DFT results

With r²SCAN, we obtain for tetragonal AgC2Cs (P4_2/mmc, #131) a ΔHf of 0.25 eV atom⁻¹.
With GGA-PBEsol, we obtain for tetragonal CsHI2 (I4/mcm, #140) (under uniaxial strain of -1.5% in the [100] direction) an atomic volume of 40.4 Å3/atom.
Calculations on trigonal CsLiSeTe (P3m1, #156) with rSCAN yield an atomic volume of 37.0 Å3/atom.
With MS-PBEl, we obtain for tetragonal Al5Ni4Pt (P4/mmm, #123) (remark: doubtful: it includes the strain energy of another functional's geometry) a ΔHf of -0.76 eV atom⁻¹.